Computed values

Q: What does PBEsol give for InCu2Sn3 (P-6m2, hexagonal) (in the Ag3Cu2In lattice)?
A: The electronic density of states near the Fermi level (within about 0.2 eV) is 0.371 states/eV per atom, the isotropically averaged Drude plasma energy is 9.076 eV, the unscreened plasma energy in the basal plane is 10.05 eV, the c-axis Drude plasma frequency is 6.714 eV, the ρ0λ averaged over transport directions is 7.657 10⁻¹⁶ Ω m² and the basal-plane ρλ is 6.765 10⁻¹⁶ Ω m².

Task: estimate the LDA result for VC2 (P6/mmm, hexagonal) (in the VB2 lattice).
Answer: electronic density of states near the Fermi level (within about 0.2 eV) 0.672 states/eV per atom, average electron speed at the Fermi level 5.346 10⁵ m/s and largest atomic spin magnetic moment 0.000 μ_B

Q: What does LDA (VWN) give for AlAg (P2/m, monoclinic)?
A: The electronic density of states near the Fermi level (within about 0.2 eV) is 0.343 states/eV per atom.

Q: What does PBEsol give for PtRhRuW (Pmmm, orthorhombic)?
A: The electronic density of states near the Fermi level (within about 0.2 eV) is 0.807 states/eV per atom, the average electron speed at the Fermi level is 3.814 10⁵ m/s, the VRH shear modulus G is 181.1 GPa, the Young's modulus E in the Hill approximation is 459.0 GPa, the isotropically averaged Drude plasma energy is 5.311 eV and the ρ0λ averaged over transport directions is 8.460 10⁻¹⁶ Ω m².

Q: What does vdW-DF-C09 give for TiNbAgAl5 (P4/mmm) (on the lattice of TiNbCuAl5)?
A: The electronic density of states near the Fermi level (within about 0.2 eV) is 0.742 states/eV per atom.

Task: estimate the PBEsol result for Cu4SrP2 (R-3m, rhombohedral) (in the BaCu4P2 lattice).
Answer: electronic density of states near the Fermi level (within about 0.2 eV) 0.253 states/eV per atom

Task: estimate the LDA result for Ag2RhBa (R3m, rhombohedral).
Answer: electronic density of states near the Fermi level (within about 0.2 eV) 0.495 states/eV per atom and average electron speed at the Fermi level 5.447 10⁵ m/s

Task: estimate the PBEsol result for TiNbGa6 (P4/mmm) (on the lattice of TiNbAl6).
Answer: electronic density of states near the Fermi level (within about 0.2 eV) 0.264 states/eV per atom

Task: estimate the OFR2 result for PtVTi2 (P4/mmm, tetragonal).
Answer: electronic density of states near the Fermi level (within about 0.2 eV) 0.896 states/eV per atom and average electron speed at the Fermi level 3.538 10⁵ m/s

Task: estimate the r2SCAN-L result for Zr2Ta3Sc (P-62m, hexagonal).
Answer: electronic density of states near the Fermi level (within about 0.2 eV) 1.310 states/eV per atom

Q: What does PBEsol give for SnAg5 (R32, rhombohedral) ((10-10) in-plane biaxial strain of +3.6%)?
A: The electronic density of states near the Fermi level (within about 0.2 eV) is 0.250 states/eV per atom, the E_strained − E_unstrained is 19.58 meV per atom and the mean in-plane stress (negative in compression) is 4.883 GPa.

Q: What does PBEsol give for CuCa2O3 (Immm, orthorhombic)?
A: The electronic density of states near the Fermi level (within about 0.2 eV) is 0.117 states/eV per atom, the VRH shear modulus G is 68.41 GPa, the Young's modulus E in the Hill approximation is 173.2 GPa, the ν (Hill average) is 0.266, the polycrystalline longitudinal sound velocity is 7.042 km s⁻¹ and the polycrystalline shear wave velocity is 3.978 km s⁻¹.

Task: estimate the PBEsol result for Pt3W (P63/mmc, hexagonal) (remark: doubtful).
Answer: electronic density of states near the Fermi level (within about 0.2 eV) 0.576 states/eV per atom

Q: What does HSE06 give for Ti2WNi (Fm-3m) (+1.5% uniaxial strain along [001])?
A: The electronic density of states near the Fermi level (within about 0.2 eV) is 0.310 states/eV per atom, the average electron speed at the Fermi level is 3.848 10⁵ m/s, the E_strained − E_unstrained is 2.427 meV per atom and the uniaxial stress σ (positive in tension) is 3.659 GPa.

Task: estimate the MS-PBEl result for Al3Ti2 (C2/m, monoclinic).
Answer: electronic density of states near the Fermi level (within about 0.2 eV) 0.784 states/eV per atom

Q: What does r2SCAN+SOC give for In2Cu2Zn2TiZr (P-4m2, tetragonal)?
A: The electronic density of states near the Fermi level (within about 0.2 eV) is 0.460 states/eV per atom.